First-principles data

tetragonal dititanium nitride (space group P42/mnm), vacancy-mediated palladium diffusion, substitutional on the Ti site, paired with V_Ti / r2SCAN meta-GGA / Pd magnetic moment at the saddle point: 0 Bohr magnetons / defect relaxation volume in the saddle-point configuration: -1.2 Å3 / minimum Pd-N distance at the transition state: 2.12 angstrom
hexagonal AlCTi2 (space group P63/mmc), vacancy-mediated palladium diffusion, substitutional on the Al site, paired with V_Al / r2SCAN meta-GGA / Pd magnetic moment at the saddle point: 0.08 Bohr magnetons / defect relaxation volume in the saddle-point configuration: 1.1 Å3 / minimum Pd-Al distance at the transition state: 2.54 angstrom / minimum Pd-Ti distance at the transition state: 2.75 angstrom